Computed values

According to PET-OMat-S (machine-learned potential), TaBiO5 [C2/c] (remark: without LO-TO splitting) has a highest zone-center phonon of 876 cm-1.